Relaxed structures from a DFT study of the etch step (*N)GeF3 + HF(g) → *NH + GeF4(g) (HF breaking the last Ge-N back bond; once the site has reacted with 2 HF; Ge in place of the reacting Si atom; the site also has a dative bond to *NH; the site also has a dative bond to *NH2) on β-Si3N4(0001) with 6.0 NH2 and 6.0 NH per nm²

They can include metastable forms, forms that only their symmetry keeps from distorting, and reference structures, such as a clean host or a free molecule. Many lattices were held, and may come from another functional. Learned potentials proposed many of the starting structures, and made any amorphous part.

A slab (2 F, 1 Ge, 44 H, 68 N and 44 Si atoms), relaxed in r2SCAN+rVV10 with the first 60 atoms held:
159
Lattice="13.1581 0 0 -6.5791 11.3953 0 0 0 22.5" pbc="T T F"
H 10.907 0.976 6
H 6.859 1.361 6
H 1.971 1.461 6
H 4.328 4.775 6
H 0.28 5.159 6
H 8.55 5.26 6
H -2.251 8.573 6
H 6.859 8.958 6
H 1.971 9.058 6
H 4.546 1.866 6.36
H -0.657 2.727 6.36
H 9.269 3.005 6.359
H -2.033 5.664 6.36
H 5.922 6.525 6.36
H 2.689 6.803 6.359
H 4.546 9.463 6.36
H -0.657 10.323 6.36
H -3.89 10.602 6.359
N 8.772 0 7.197
Si 10.487 0.212 7.197
Si 7.731 1.379 7.197
Si 1.52 2.207 7.197
N -0.203 2.392 7.197
N 4.609 2.426 7.197
N 8.752 2.779 7.197
N 2.193 3.798 7.197
Si 3.908 4.011 7.197
Si 1.152 5.177 7.197
Si 8.099 6.006 7.197
N -1.97 6.225 7.197
N 6.376 6.191 7.197
N 2.173 6.577 7.197
N -4.386 7.597 7.197
Si -2.672 7.809 7.197
Si 7.731 8.975 7.197
Si 1.52 9.804 7.197
N -0.203 9.989 7.197
N 4.609 10.023 7.197
N -4.406 10.375 7.197
N 4.386 0 8.649
N 10.985 1.02 8.649
N 1.97 1.372 8.649
N 6.783 1.406 8.649
Si 5.059 1.591 8.649
Si -1.152 2.42 8.649
Si 9.251 3.586 8.649
N -2.193 3.799 8.649
N 4.406 4.818 8.649
N 0.203 5.205 8.649
N 8.549 5.171 8.649
Si -1.52 5.389 8.649
Si 5.427 6.218 8.649
Si 2.672 7.384 8.649
N 4.386 7.597 8.649
N -2.173 8.617 8.649
N 1.97 8.969 8.649
N 6.782 9.003 8.649
Si 5.059 9.188 8.649
Si -1.152 10.017 8.649
Si -3.908 11.183 8.649
Si 10.491 0.192 10.095
Si 7.741 1.377 10.094
Si 1.515 2.193 10.139
N -0.218 2.4 10.094
N 4.625 2.422 10.09
N 8.761 2.784 10.093
N 2.195 3.788 10.136
Si 3.912 4.002 10.101
Si 1.163 5.176 10.102
Si 8.084 6.015 10.095
N -1.946 6.225 10.091
N 6.361 6.196 10.089
N 2.172 6.589 10.096
N -4.383 7.597 10.117
Si -2.665 7.807 10.104
Si 7.74 8.985 10.099
Si 1.5 9.8 10.1
N -0.222 9.987 10.096
N 4.623 10.011 10.095
N -4.391 10.383 10.101
N 2.198 11.387 10.117
N 6.809 1.387 11.541
Si 5.094 1.602 11.548
Si -1.222 2.431 11.485
Si 9.228 3.617 11.541
N 4.39 4.835 11.538
N 8.527 5.186 11.549
Si -1.494 5.402 11.546
Si 5.414 6.217 11.546
N 6.79 8.985 11.545
N 4.392 0.018 11.649
N 10.985 1.001 11.558
N 1.932 1.352 11.593
N 10.945 3.825 11.607
N 0.226 5.172 11.565
Si 2.662 7.4 11.556
N 4.379 7.603 11.649
N -2.181 8.61 11.557
N 1.948 8.972 11.554
Si 5.08 9.18 11.552
Si -1.173 10.013 11.559
Si -3.909 11.194 11.572
N 4.702 2.541 12.915
N 8.745 2.729 12.917
N 6.416 6.204 12.931
N -2 6.267 12.923
N 2.16 6.538 12.949
N -0.166 10.008 12.943
N 4.574 10.045 12.942
N -4.455 10.316 12.933
Si 10.454 0.2 13.015
Si 7.72 1.366 13.012
N -0.286 2.464 12.968
Si 3.945 4.06 13.021
Si 1.17 5.156 13.032
Si 8.108 6.015 13.009
Si -2.685 7.831 13.035
Si 7.711 8.944 13.017
Si 1.526 9.802 13.015
N 8.759 -0.001 13.145
N 8.77 7.593 13.15
N 2.244 3.823 13.242
Ge 1.622 2.109 13.307
H -0.427 3.363 13.466
H -0.795 1.823 13.622
H 4.372 1.906 13.64
H -2.328 5.635 13.648
H 2.92 6.499 13.631
H 6.073 6.873 13.622
H 4.138 9.405 13.609
H -0.513 10.672 13.635
H 9.142 3.117 13.764
H -4.09 10.713 13.79
F 2.924 1.119 14.126
N 11.077 0.955 14.441
N 0.121 5.015 14.395
N 4.353 4.971 14.432
N 8.628 5.177 14.445
N 6.725 8.845 14.429
N 2.117 8.997 14.422
N 6.775 1.312 14.451
N -2.18 8.5 14.534
H 5.323 5.178 14.619
H -0.515 5.765 14.624
H 1.8 8.056 14.606
H -1.217 8.81 14.562
H 6.047 9.575 14.588
H 6.129 2.059 14.662
H 8.011 4.451 14.787
H 11.735 0.466 15.031
H 10.556 1.637 14.971
F 0.903 1.916 14.978
H -2.768 9.205 14.956
H 0.527 4.58 15.214
H 8.85 5.813 15.202
H 7.238 0.958 15.275
H 3.861 4.673 15.264
H 7.223 8.608 15.277
H 2.126 9.56 15.263

A slab (3 F, 1 Ge, 45 H, 68 N and 44 Si atoms), relaxed in r2SCAN+rVV10 with the first 60 atoms held:
161
Lattice="13.1581 0 0 -6.5791 11.3953 0 0 0 22.5" pbc="T T F"
H 10.907 0.976 6
H 6.859 1.361 6
H 1.971 1.461 6
H 4.328 4.775 6
H 0.28 5.159 6
H 8.55 5.26 6
H -2.251 8.573 6
H 6.859 8.958 6
H 1.971 9.058 6
H 4.546 1.866 6.36
H -0.657 2.727 6.36
H 9.269 3.005 6.359
H -2.033 5.664 6.36
H 5.922 6.525 6.36
H 2.689 6.803 6.359
H 4.546 9.463 6.36
H -0.657 10.323 6.36
H -3.89 10.602 6.359
N 8.772 0 7.197
Si 10.487 0.212 7.197
Si 7.731 1.379 7.197
Si 1.52 2.207 7.197
N -0.203 2.392 7.197
N 4.609 2.426 7.197
N 8.752 2.779 7.197
N 2.193 3.798 7.197
Si 3.908 4.011 7.197
Si 1.152 5.177 7.197
Si 8.099 6.006 7.197
N -1.97 6.225 7.197
N 6.376 6.191 7.197
N 2.173 6.577 7.197
N -4.386 7.597 7.197
Si -2.672 7.809 7.197
Si 7.731 8.975 7.197
Si 1.52 9.804 7.197
N -0.203 9.989 7.197
N 4.609 10.023 7.197
N -4.406 10.375 7.197
N 4.386 0 8.649
N 10.985 1.02 8.649
N 1.97 1.372 8.649
N 6.783 1.406 8.649
Si 5.059 1.591 8.649
Si -1.152 2.42 8.649
Si 9.251 3.586 8.649
N -2.193 3.799 8.649
N 4.406 4.818 8.649
N 0.203 5.205 8.649
N 8.549 5.171 8.649
Si -1.52 5.389 8.649
Si 5.427 6.218 8.649
Si 2.672 7.384 8.649
N 4.386 7.597 8.649
N -2.173 8.617 8.649
N 1.97 8.969 8.649
N 6.782 9.003 8.649
Si 5.059 9.188 8.649
Si -1.152 10.017 8.649
Si -3.908 11.183 8.649
Si 10.496 0.191 10.102
Si 7.742 1.38 10.093
N -0.225 2.408 10.104
N 4.625 2.422 10.087
N 8.755 2.785 10.086
Si 3.911 3.996 10.099
Si 1.163 5.173 10.1
Si 8.08 6.015 10.095
N -1.952 6.225 10.083
N 6.356 6.19 10.091
N 2.177 6.583 10.093
N -4.384 7.595 10.116
Si -2.666 7.807 10.102
Si 7.744 8.987 10.098
Si 1.502 9.805 10.099
N -0.217 9.991 10.091
N 4.627 10.011 10.096
N -4.382 10.377 10.093
N 2.201 11.391 10.123
Si 1.507 2.171 10.168
N 2.192 3.779 10.184
N 6.811 1.411 11.544
Si 5.095 1.588 11.536
Si -1.252 2.442 11.482
Si 9.204 3.616 11.537
N 4.389 4.823 11.548
N 8.496 5.175 11.547
Si -1.519 5.408 11.539
Si 2.674 7.415 11.539
N -2.16 8.594 11.549
N 1.949 8.976 11.55
N 6.805 8.997 11.548
N 4.402 0.016 11.616
N 10.991 0.996 11.571
N 1.888 1.321 11.63
N 10.915 3.835 11.583
N 0.215 5.179 11.56
Si 5.416 6.219 11.551
N 4.387 7.603 11.635
Si 5.094 9.184 11.554
Si -1.169 10.004 11.552
Si -3.896 11.181 11.567
N 4.635 2.485 12.907
N 8.742 2.726 12.919
N 6.404 6.213 12.944
N -2.007 6.265 12.919
N 2.176 6.54 12.919
N -0.16 10.013 12.931
N 4.561 10.032 12.929
N -4.275 10.207 12.907
Si 10.468 0.189 13.033
Si 7.72 1.358 13.016
N -0.387 2.588 13.005
Si 3.966 4.028 13.009
Si 1.129 5.222 13.025
Si 8.102 5.999 13.018
Si -2.693 7.836 13.034
Si 7.747 8.948 13.012
Si 1.53 9.801 13.019
N 8.766 7.568 13.146
N 2.187 11.393 13.168
N 2.202 3.795 13.332
Ge 1.366 1.855 13.417
H -0.44 3.55 13.356
H 4.216 1.847 13.587
H -2.389 5.638 13.626
H 2.901 6.533 13.636
H 6.084 6.92 13.61
H 4.205 9.394 13.64
H -0.515 10.663 13.632
H -0.998 2.096 13.694
H 9.391 2.875 13.683
H -4.096 10.711 13.768
F 0.421 0.378 13.875
F 2.819 1.153 14.263
N 6.745 1.297 14.432
H 2.18 3.795 14.361
N 4.361 4.921 14.431
N 0.187 5.164 14.441
N 8.657 5.163 14.427
N 6.754 8.889 14.421
N 2.088 8.977 14.429
N 10.982 1.008 14.475
H 5.331 5.19 14.529
N -2.158 8.473 14.538
H 6.068 2.023 14.613
H -0.528 5.847 14.637
H 1.731 8.053 14.626
H -1.18 8.736 14.555
H 6.217 9.727 14.6
H 8.206 4.294 14.678
H 11.85 0.695 14.897
H -2.7 9.231 14.931
F 0.969 2.509 15.137
H 10.277 1.188 15.175
H 0.318 4.454 15.15
H 8.766 5.762 15.236
H 7.183 0.957 15.276
H 3.992 4.575 15.308
H 7.274 8.627 15.251
H 2.115 9.543 15.267

A slab (4 F, 1 Ge, 46 H, 68 N and 44 Si atoms), relaxed in r2SCAN+rVV10 with the first 60 atoms held:
163
Lattice="13.1581 0 0 -6.5791 11.3953 0 0 0 25" pbc="T T F"
H 10.907 0.976 6
H 6.859 1.361 6
H 1.971 1.461 6
H 4.328 4.775 6
H 0.28 5.159 6
H 8.55 5.26 6
H -2.251 8.573 6
H 6.859 8.958 6
H 1.971 9.058 6
H 4.546 1.866 6.36
H -0.657 2.727 6.36
H 9.269 3.005 6.359
H -2.033 5.664 6.36
H 5.922 6.525 6.36
H 2.689 6.803 6.359
H 4.546 9.463 6.36
H -0.657 10.323 6.36
H -3.89 10.602 6.359
N 8.772 0 7.197
Si 10.487 0.212 7.197
Si 7.731 1.379 7.197
Si 1.52 2.207 7.197
N -0.203 2.392 7.197
N 4.609 2.426 7.197
N 8.752 2.779 7.197
N 2.193 3.798 7.197
Si 3.908 4.011 7.197
Si 1.152 5.177 7.197
Si 8.099 6.006 7.197
N -1.97 6.225 7.197
N 6.376 6.191 7.197
N 2.173 6.577 7.197
N -4.386 7.597 7.197
Si -2.672 7.809 7.197
Si 7.731 8.975 7.197
Si 1.52 9.804 7.197
N -0.203 9.989 7.197
N 4.609 10.023 7.197
N -4.406 10.375 7.197
N 4.386 0 8.649
N 10.985 1.02 8.649
N 1.97 1.372 8.649
N 6.783 1.406 8.649
Si 5.059 1.591 8.649
Si -1.152 2.42 8.649
Si 9.251 3.586 8.649
N -2.193 3.799 8.649
N 4.406 4.818 8.649
N 0.203 5.205 8.649
N 8.549 5.171 8.649
Si -1.52 5.389 8.649
Si 5.427 6.218 8.649
Si 2.672 7.384 8.649
N 4.386 7.597 8.649
N -2.173 8.617 8.649
N 1.97 8.969 8.649
N 6.782 9.003 8.649
Si 5.059 9.188 8.649
Si -1.152 10.017 8.649
Si -3.908 11.183 8.649
N 8.779 0.015 10.119
Si 10.499 0.204 10.108
Si 7.74 1.398 10.1
Si 1.518 2.216 10.088
N -0.213 2.41 10.102
N 4.631 2.418 10.094
N 8.769 2.797 10.101
N 2.202 3.805 10.135
Si 3.923 3.997 10.108
Si 1.163 5.185 10.09
Si 8.081 6.001 10.101
N -1.961 6.209 10.096
N 6.353 6.175 10.102
N 2.172 6.596 10.101
N 8.77 7.584 10.111
Si -2.672 7.798 10.102
Si 7.737 8.97 10.098
Si 1.512 9.82 10.096
N -0.212 9.983 10.091
N 4.622 10.013 10.096
N -4.389 10.363 10.093
N 2.014 1.342 11.45
N 6.793 1.431 11.549
Si 5.073 1.56 11.545
N 0.207 5.174 11.54
Si 2.657 7.435 11.549
N 1.98 9.012 11.545
N 6.794 8.972 11.545
Si -3.893 11.172 11.547
N 11.004 1.009 11.572
Si -1.156 2.422 11.55
Si 9.244 3.605 11.565
N 4.404 4.794 11.585
N 8.541 5.18 11.555
Si -1.511 5.398 11.561
Si 5.414 6.206 11.57
N -2.179 8.593 11.554
Si 5.085 9.178 11.553
Si -1.154 9.979 11.557
N -2.174 11.369 11.637
N -2.183 3.801 11.687
N 4.379 7.594 11.656
H 2.23 1.974 12.217
N 4.524 2.396 12.933
N 8.732 2.735 12.942
Si 1.18 5.201 12.949
N 2.07 6.627 12.929
N -0.148 9.976 12.931
N 4.602 10.059 12.937
N -4.466 10.375 12.947
Si 10.462 0.205 13.027
H 0.274 1.367 12.975
Si 7.71 1.361 13.014
N -0.187 2.281 13.048
Si 3.907 3.98 13.03
Si 8.125 6.028 13.013
N 6.42 6.204 12.955
N -1.978 6.257 12.96
Si -2.669 7.831 13.049
Si 7.724 8.974 13.021
Si 1.542 9.806 13.029
N 8.762 0.011 13.134
N -4.381 7.615 13.124
N 2.218 3.874 13.22
H 4.077 1.759 13.59
H -2.463 5.642 13.618
H 6.097 6.897 13.636
H 4.219 9.425 13.639
H -0.939 2.168 13.74
H 9.445 2.769 13.665
H -0.521 10.588 13.654
H 2.663 6.744 13.752
H -4.425 10.967 13.772
N 6.722 1.273 14.42
N 8.719 5.218 14.419
N 6.753 8.878 14.439
N 10.86 1.018 14.501
F 2.069 1.416 14.46
N 4.5 4.725 14.526
N 0.3 4.879 14.481
H 5.495 4.935 14.497
H -0.706 5.005 14.526
N -2.196 8.528 14.536
N 2.128 9.088 14.464
H 6.024 1.983 14.582
Ge 1.256 3.021 14.588
H 8.353 4.304 14.644
H 6.092 9.616 14.633
H -1.207 8.704 14.652
H 1.977 8.154 14.807
H -2.721 9.331 14.856
H 11.74 0.946 14.998
H 3.75 5.785 15.074
H 10.107 1.074 15.172
H 8.799 5.802 15.243
H 2.389 9.714 15.211
H 7.164 0.966 15.275
H 4.292 4.08 15.291
H 0.72 5.398 15.254
H 7.256 8.609 15.275
F 3.119 6.518 15.496
F -0.005 2.375 15.66
F 2.269 3.548 15.949

A slab (4 F, 1 Ge, 46 H, 68 N and 44 Si atoms), relaxed in r2SCAN+rVV10 with the first 60 atoms held:
163
Lattice="13.1581 0 0 -6.5791 11.3953 0 0 0 25" pbc="T T F"
H 10.907 0.976 6
H 6.859 1.361 6
H 1.971 1.461 6
H 4.328 4.775 6
H 0.28 5.159 6
H 8.55 5.26 6
H -2.251 8.573 6
H 6.859 8.958 6
H 1.971 9.058 6
H 4.546 1.866 6.36
H -0.657 2.727 6.36
H 9.269 3.005 6.359
H -2.033 5.664 6.36
H 5.922 6.525 6.36
H 2.689 6.803 6.359
H 4.546 9.463 6.36
H -0.657 10.323 6.36
H -3.89 10.602 6.359
N 8.772 0 7.197
Si 10.487 0.212 7.197
Si 7.731 1.379 7.197
Si 1.52 2.207 7.197
N -0.203 2.392 7.197
N 4.609 2.426 7.197
N 8.752 2.779 7.197
N 2.193 3.798 7.197
Si 3.908 4.011 7.197
Si 1.152 5.177 7.197
Si 8.099 6.006 7.197
N -1.97 6.225 7.197
N 6.376 6.191 7.197
N 2.173 6.577 7.197
N -4.386 7.597 7.197
Si -2.672 7.809 7.197
Si 7.731 8.975 7.197
Si 1.52 9.804 7.197
N -0.203 9.989 7.197
N 4.609 10.023 7.197
N -4.406 10.375 7.197
N 4.386 0 8.649
N 10.985 1.02 8.649
N 1.97 1.372 8.649
N 6.783 1.406 8.649
Si 5.059 1.591 8.649
Si -1.152 2.42 8.649
Si 9.251 3.586 8.649
N -2.193 3.799 8.649
N 4.406 4.818 8.649
N 0.203 5.205 8.649
N 8.549 5.171 8.649
Si -1.52 5.389 8.649
Si 5.427 6.218 8.649
Si 2.672 7.384 8.649
N 4.386 7.597 8.649
N -2.173 8.617 8.649
N 1.97 8.969 8.649
N 6.782 9.003 8.649
Si 5.059 9.188 8.649
Si -1.152 10.017 8.649
Si -3.908 11.183 8.649
N 8.773 0.013 10.132
Si 10.496 0.208 10.106
Si 7.735 1.4 10.105
Si 1.504 2.211 10.095
N -0.218 2.414 10.09
N 4.633 2.423 10.09
N 8.76 2.797 10.097
Si 3.922 3.998 10.121
Si 1.159 5.189 10.117
Si 8.086 6 10.1
N -1.943 6.215 10.094
N 6.358 6.182 10.09
N 2.179 6.591 10.094
N 8.775 7.583 10.121
Si -2.664 7.797 10.103
Si 7.74 8.969 10.096
Si 1.51 9.818 10.096
N -0.212 9.984 10.09
N 4.616 10.016 10.09
N -4.378 10.351 10.084
N 2.2 3.805 10.197
N 2.007 1.315 11.433
Si 5.062 1.559 11.534
Si 2.671 7.426 11.532
N 1.966 8.993 11.547
N 6.795 8.995 11.542
Si 5.085 9.198 11.549
Si -3.89 11.158 11.537
N 11.005 1.009 11.56
N 6.786 1.436 11.56
Si -1.153 2.423 11.558
Si 9.246 3.606 11.561
N -2.192 3.804 11.648
N 4.429 4.802 11.599
N 0.226 5.211 11.593
N 8.53 5.175 11.553
Si -1.515 5.388 11.558
Si 5.427 6.238 11.552
N 4.384 7.611 11.638
N -2.172 8.599 11.553
Si -1.149 9.984 11.556
N -2.172 11.369 11.638
H 2.126 1.875 12.266
N 4.435 2.406 12.886
N -0.134 2.504 12.931
N 8.748 2.731 12.941
N -2.048 6.262 12.914
N 6.446 6.274 12.909
N 2.174 6.543 12.903
N -0.139 10.001 12.934
N 4.58 10.065 12.931
N -4.442 10.354 12.934
Si 10.486 0.239 13.029
Si 7.718 1.368 13.023
Si 8.135 6.038 13.007
Si -2.687 7.843 13.039
Si 7.716 8.982 13.022
Si 1.553 9.815 13.018
Si 4.101 4.042 13.104
Si 1.058 5.269 13.099
N 8.778 0.012 13.18
H 0.355 1.659 13.202
N -4.389 7.629 13.152
H 4.122 1.773 13.615
H 9.501 2.695 13.629
H -2.457 5.633 13.607
H 6.104 6.941 13.603
H 4.221 9.428 13.641
H -0.495 10.665 13.623
H -0.586 2.927 13.734
H 2.83 6.707 13.661
N 2.365 4.119 13.821
H -4.281 10.882 13.783
F 2.141 1.375 14.301
N 6.696 1.294 14.411
H 5.746 5.078 14.441
N 8.671 5.213 14.416
N 6.737 8.917 14.438
N 2.107 8.979 14.43
N 10.899 1.114 14.457
N 4.779 4.791 14.492
H 2.631 4.861 14.49
N 0.065 5.318 14.472
H -0.71 5.965 14.478
N -2.163 8.516 14.524
H 6.034 2.037 14.591
H 8.388 4.26 14.591
H -1.2 8.825 14.559
H 6.11 9.687 14.624
H 1.643 8.115 14.678
H 11.852 1.281 14.751
H -2.755 9.214 14.951
H 2.191 9.571 15.246
H 10.327 0.892 15.261
H 7.144 1.005 15.27
Ge 2.018 2.871 15.271
H 8.765 5.758 15.261
H 7.232 8.639 15.276
H 4.57 4.34 15.377
H 0.463 5.163 15.39
F 0.456 2.334 15.819
F 3.549 2.434 16.002
F 1.922 4.277 16.378

A slab (4 F, 1 Ge, 46 H, 68 N and 44 Si atoms), relaxed in r2SCAN+rVV10 with the first 60 atoms held:
163
Lattice="13.1581 0 0 -6.5791 11.3953 0 0 0 25" pbc="T T F"
H 10.907 0.976 6
H 6.859 1.361 6
H 1.971 1.461 6
H 4.328 4.775 6
H 0.28 5.159 6
H 8.55 5.26 6
H -2.251 8.573 6
H 6.859 8.958 6
H 1.971 9.058 6
H 4.546 1.866 6.36
H -0.657 2.727 6.36
H 9.269 3.005 6.359
H -2.033 5.664 6.36
H 5.922 6.525 6.36
H 2.689 6.803 6.359
H 4.546 9.463 6.36
H -0.657 10.323 6.36
H -3.89 10.602 6.359
N 8.772 0 7.197
Si 10.487 0.212 7.197
Si 7.731 1.379 7.197
Si 1.52 2.207 7.197
N -0.203 2.392 7.197
N 4.609 2.426 7.197
N 8.752 2.779 7.197
N 2.193 3.798 7.197
Si 3.908 4.011 7.197
Si 1.152 5.177 7.197
Si 8.099 6.006 7.197
N -1.97 6.225 7.197
N 6.376 6.191 7.197
N 2.173 6.577 7.197
N -4.386 7.597 7.197
Si -2.672 7.809 7.197
Si 7.731 8.975 7.197
Si 1.52 9.804 7.197
N -0.203 9.989 7.197
N 4.609 10.023 7.197
N -4.406 10.375 7.197
N 4.386 0 8.649
N 10.985 1.02 8.649
N 1.97 1.372 8.649
N 6.783 1.406 8.649
Si 5.059 1.591 8.649
Si -1.152 2.42 8.649
Si 9.251 3.586 8.649
N -2.193 3.799 8.649
N 4.406 4.818 8.649
N 0.203 5.205 8.649
N 8.549 5.171 8.649
Si -1.52 5.389 8.649
Si 5.427 6.218 8.649
Si 2.672 7.384 8.649
N 4.386 7.597 8.649
N -2.173 8.617 8.649
N 1.97 8.969 8.649
N 6.782 9.003 8.649
Si 5.059 9.188 8.649
Si -1.152 10.017 8.649
Si -3.908 11.183 8.649
N 8.772 0.012 10.132
Si 10.495 0.208 10.106
Si 7.733 1.399 10.105
Si 1.503 2.211 10.095
N -0.219 2.416 10.09
N 4.63 2.421 10.09
N 8.759 2.797 10.096
Si 3.922 3.997 10.121
Si 1.159 5.19 10.117
Si 8.086 5.999 10.102
N -1.945 6.212 10.095
N 6.358 6.183 10.09
N 2.18 6.591 10.094
N 8.775 7.583 10.129
Si -2.662 7.795 10.103
Si 7.741 8.972 10.097
Si 1.51 9.817 10.096
N -0.213 9.985 10.09
N 4.617 10.016 10.091
N -4.378 10.351 10.077
N 2.2 3.806 10.197
N 1.998 1.309 11.429
Si 5.056 1.556 11.535
Si 2.672 7.426 11.531
N 1.965 8.993 11.547
N 6.8 9.01 11.548
Si -3.897 11.155 11.535
N 11.003 1.007 11.56
N 6.782 1.434 11.56
Si -1.152 2.419 11.559
Si 9.246 3.601 11.56
N -2.191 3.8 11.65
N 4.43 4.802 11.599
N 0.227 5.212 11.594
N 8.53 5.172 11.556
Si -1.515 5.384 11.561
Si 5.426 6.237 11.551
N 4.387 7.612 11.636
N -2.161 8.592 11.553
Si 5.087 9.2 11.551
Si -1.148 9.985 11.556
N -2.178 11.364 11.642
H 2.087 1.849 12.279
N 4.43 2.403 12.886
N -0.135 2.495 12.933
N 8.75 2.723 12.939
N -2.059 6.254 12.918
N 6.445 6.28 12.908
N 2.177 6.543 12.903
N -0.142 9.992 12.935
N 4.575 10.065 12.932
N -4.433 10.342 12.926
Si 10.483 0.237 13.03
Si 7.713 1.364 13.024
Si 8.131 6.031 13.01
Si -2.686 7.846 13.028
Si 7.721 8.979 13.026
Si 1.551 9.811 13.02
Si 4.098 4.038 13.103
Si 1.064 5.264 13.098
N 8.774 0.009 13.18
H 0.349 1.649 13.211
N -4.385 7.617 13.184
H 4.086 1.768 13.6
H 9.508 2.676 13.621
H -2.491 5.621 13.595
H 6.105 6.951 13.599
H 4.221 9.427 13.643
H -0.507 10.644 13.631
H -0.584 2.927 13.733
H 2.842 6.696 13.655
H -3.844 10.512 13.734
N 2.365 4.117 13.819
F 2.146 1.375 14.297
N 6.694 1.293 14.41
H 5.746 5.077 14.43
N 8.657 5.185 14.417
N -2.216 8.703 14.438
N 6.722 8.903 14.434
N 2.104 8.975 14.43
N 10.893 1.115 14.456
H 8.375 4.223 14.544
N 4.778 4.791 14.488
H 2.631 4.854 14.493
N 0.067 5.314 14.467
H -0.72 5.946 14.456
H 6.011 2.017 14.584
H -1.239 8.888 14.611
H 6.116 9.695 14.603
H 1.652 8.103 14.67
H 11.846 1.282 14.752
H 10.321 0.89 15.26
H 7.136 1.003 15.272
Ge 2.013 2.858 15.266
H 8.629 5.707 15.282
H -2.715 8.476 15.286
H 7.233 8.67 15.276
H 2.184 9.562 15.251
H 4.578 4.328 15.369
H 0.454 5.152 15.388
F 0.446 2.325 15.812
F 3.552 2.449 16.002
F 1.901 4.268 16.373

A slab (4 F, 1 Ge, 46 H, 68 N and 44 Si atoms), relaxed in r2SCAN+rVV10 with the first 60 atoms held:
163
Lattice="13.1581 0 0 -6.5791 11.3953 0 0 0 25" pbc="T T F"
H 10.907 0.976 6
H 6.859 1.361 6
H 1.971 1.461 6
H 4.328 4.775 6
H 0.28 5.159 6
H 8.55 5.26 6
H -2.251 8.573 6
H 6.859 8.958 6
H 1.971 9.058 6
H 4.546 1.866 6.36
H -0.657 2.727 6.36
H 9.269 3.005 6.359
H -2.033 5.664 6.36
H 5.922 6.525 6.36
H 2.689 6.803 6.359
H 4.546 9.463 6.36
H -0.657 10.323 6.36
H -3.89 10.602 6.359
N 8.772 0 7.197
Si 10.487 0.212 7.197
Si 7.731 1.379 7.197
Si 1.52 2.207 7.197
N -0.203 2.392 7.197
N 4.609 2.426 7.197
N 8.752 2.779 7.197
N 2.193 3.798 7.197
Si 3.908 4.011 7.197
Si 1.152 5.177 7.197
Si 8.099 6.006 7.197
N -1.97 6.225 7.197
N 6.376 6.191 7.197
N 2.173 6.577 7.197
N -4.386 7.597 7.197
Si -2.672 7.809 7.197
Si 7.731 8.975 7.197
Si 1.52 9.804 7.197
N -0.203 9.989 7.197
N 4.609 10.023 7.197
N -4.406 10.375 7.197
N 4.386 0 8.649
N 10.985 1.02 8.649
N 1.97 1.372 8.649
N 6.783 1.406 8.649
Si 5.059 1.591 8.649
Si -1.152 2.42 8.649
Si 9.251 3.586 8.649
N -2.193 3.799 8.649
N 4.406 4.818 8.649
N 0.203 5.205 8.649
N 8.549 5.171 8.649
Si -1.52 5.389 8.649
Si 5.427 6.218 8.649
Si 2.672 7.384 8.649
N 4.386 7.597 8.649
N -2.173 8.617 8.649
N 1.97 8.969 8.649
N 6.782 9.003 8.649
Si 5.059 9.188 8.649
Si -1.152 10.017 8.649
Si -3.908 11.183 8.649
N 8.771 0.013 10.126
Si 10.492 0.207 10.103
Si 7.735 1.4 10.104
Si 1.496 2.211 10.089
N -0.226 2.408 10.098
N 4.625 2.42 10.09
N 8.761 2.799 10.099
Si 3.91 3.996 10.095
Si 1.154 5.192 10.121
Si 8.086 5.998 10.104
N -1.95 6.21 10.096
N 6.359 6.189 10.092
N 2.181 6.594 10.101
N 8.771 7.583 10.129
Si -2.666 7.792 10.101
Si 7.741 8.974 10.098
Si 1.511 9.817 10.098
N -0.214 9.982 10.092
N 4.617 10.017 10.091
N -4.374 10.351 10.081
N 2.193 3.8 10.174
N 1.998 1.3 11.423
Si 5.059 1.559 11.536
Si 5.421 6.236 11.548
Si 2.666 7.428 11.549
N 1.972 9.001 11.549
Si -3.891 11.151 11.542
N 10.992 1.005 11.561
N 6.781 1.429 11.556
Si -1.158 2.41 11.571
Si 9.247 3.602 11.567
N 4.406 4.82 11.553
N 0.227 5.205 11.588
N 8.522 5.171 11.562
Si -1.501 5.385 11.564
N 4.388 7.616 11.645
N -2.179 8.599 11.552
N 6.8 9.029 11.554
Si 5.081 9.205 11.555
Si -1.148 9.981 11.557
N -2.186 3.798 11.664
N -2.175 11.365 11.654
H 2.001 1.845 12.271
N 4.471 2.429 12.891
N 8.737 2.725 12.943
N 6.413 6.249 12.934
N -2.062 6.258 12.915
N 2.146 6.584 12.928
N -0.151 9.973 12.94
N 4.573 10.072 12.938
Si 10.46 0.238 13.025
Si 7.702 1.362 13.024
N -0.146 2.383 12.96
Si 3.922 4.019 12.98
Si 8.113 6.025 13.018
Si -2.697 7.837 13.021
Si 7.716 8.994 13.032
Si 1.542 9.802 13.028
N -4.437 10.38 12.969
Si 1.089 5.259 13.104
N 8.758 0.005 13.169
N 8.755 7.622 13.174
H 0.192 1.479 13.267
N 2.271 4.024 13.531
H 9.492 2.671 13.629
H 1.834 3.109 13.611
H -2.469 5.624 13.603
H 6.133 6.998 13.575
H 4.19 9.432 13.635
H -0.512 10.626 13.636
H 4.146 1.838 13.65
H -0.446 2.976 13.73
H -3.718 10.371 13.693
H 2.681 6.793 13.763
N 6.693 1.268 14.415
N 0.023 5.166 14.426
N 8.662 5.193 14.421
N -2.251 8.722 14.429
N 6.7 8.876 14.425
N 10.834 1.117 14.465
H 8.405 4.224 14.548
N 4.613 4.723 14.497
H 4.688 5.737 14.507
H -0.703 5.859 14.507
N 2.112 9.01 14.453
H 5.953 1.922 14.615
H -1.27 8.887 14.6
H 6.063 9.64 14.601
H 5.546 4.374 14.712
H 11.774 1.333 14.754
H 1.71 8.136 14.764
H 2.244 9.625 15.246
H 7.121 0.933 15.267
H 10.273 0.856 15.265
H 0.441 4.928 15.319
H 8.635 5.709 15.29
H -2.729 8.447 15.277
H 7.198 8.629 15.272
F 3.612 2.534 15.518
F 2.701 5.966 15.68
Ge 3.185 4.246 15.817
F 1.609 3.794 16.428
F 4.143 4.428 17.252
